Computed values

## PbAl2HfO6 (R32)
HSE06@PBE results
computed Eg: 3.72 eV

## orthorhombic Cs1 F5 Pd2 (Imma), +1.5% isotropic strain within the (001) plane
DFT-PBE results
computed Eg: 0.00 eV

## hexagonal C1 Si1 (P63/mmc)
DFT-HSE06 results
computed Eg: 1.62 eV
lab value: C1 Si1 (6H, P63mc): band gap = 2.9 eV (300 K, indirect)

## monoclinic Al1 Ga1 In1 N3 (Cm)
SCAN results
computed Eg: 1.66 eV